When RuPtP2F2 (P3m1) (at 1.5 GPa) is calculated with rev-vdW-DF2, the mean atomic volume is 16.0 Å3/atom.
We ran AM05 on PbZn$_{4}$S$_{5}$ (R3m, #160) (at the lattice parameters of PbZn$_{4}$Se$_{5}$) and found that its calculated band-gap energy is 0.53 eV.